rutile (titania), Pt_Ti, net magnetization 0 μB (q = 0), 1 μB (q = -1); DFT (r2SCAN) (remark: depends on the cell's size); configuration coordinate displacement ΔQ for the 0/-1 transition 1.17 amu^½ Å; maximum atomic displacement between charge states 0 and -1 0.05 angstrom
4H-silicon carbide, Al_Si–Al_Si complex, at two h-type Si lattice sites, spin moment 1 μB in the -1 charge state and 0 μB in the -2 charge state; hybrid DFT (HSE06) (remark: the pair isn't bound at some charges); configuration coordinate displacement ΔQ for the -1/-2 transition 0.74 amu^½ Å; maximum atomic displacement between charge states -1 and -2 0.06 angstrom
alpha-quartz germanium oxide [P3_121], Vac_O, N↑ − N↓ equivalent to 1 μB at q = +1 and 0 μB at q = 0, higher-lying local minimum at q = 0; DFT (r2SCAN) (remark: one charge is never the lowest (negative U)); configuration coordinate displacement ΔQ for the +1/0 transition 4.09 amu^½ Å; maximum atomic displacement between charge states +1 and 0 0.39 angstrom
w-aluminum nitride, Vac_Al–Ca_Al complex, net magnetization 0 μB (q = 0), 1 μB (q = -1); HISS; configuration coordinate displacement ΔQ for the 0/-1 transition 1.53 amu^½ Å; maximum atomic displacement between charge states 0 and -1 0.14 angstrom
diamond cubic Si [Fd-3m], Zn on Si's site next to interstitial C, net spin 0 μB at charge 0 and 1 μB at charge -1, in a metastable form at charge -1; DD-r²SCAN (remark: it has rearranged away from the named sites; the same atoms are lower as another defect); configuration coordinate displacement ΔQ for the 0/-1 transition 2.76 amu^½ Å; maximum atomic displacement between charge states 0 and -1 0.28 angstrom
vacancy on the Si sublattice near the nitrided SiO2/4H-SiC interface on the polar faces, 3.2 Å into the 4H-SiC from interface 1, the Si face, (0001), of 4H-SiC against nitrided SiO2, at a site bonded to 4 C; hybrid DFT (HSE06) (remark: one site in one model; the defect moves or rebonds away from this site; a broken-symmetry spin state; this method missed its lab check; includes rebonding); configuration coordinate displacement ΔQ for the 0/-2 transition 10.6 amu^½ Å
monoclinic hafnium dioxide [P2_1/c], Lu_Hf–Lu_Hf complex, N↑ − N↓ equivalent to 0 μB at q = 0 and 1 μB at q = -1, higher-lying local minimum at q = -1; DD-r²SCAN (remark: one charge is never the lowest (negative U)); configuration coordinate displacement ΔQ for the 0/-1 transition 7.64 amu^½ Å; maximum atomic displacement between charge states 0 and -1 1.51 angstrom
wurtzite GaN [P63mc], Al on Ga's site next to Li on Ga's site, net spin 1 μB at charge -1 and 0 μB at charge -2; DD-r²SCAN; configuration coordinate displacement ΔQ for the -1/-2 transition 1.83 amu^½ Å; maximum atomic displacement between charge states -1 and -2 0.25 angstrom